DFT results

| compound | space group | functional | volume [Å³ per atom] |
|---|---|---|---|
| trigonal Sr2CoZnO2Se2 | P3m1, no. 156 | PBE0 | 21 |
| tetragonal LiNbPt2 | P4/mmm, no. 123 | GGA-PBEsol | 14 |
| orthorhombic ordered Al0.25Ga0.75N | Amm2, no. 38 | GFN1-xTB (tight binding) | 13 |
| tetragonal Nb8Ru3Zn | P4/mmm, no. 123 | GGA-PBEsol | 16 |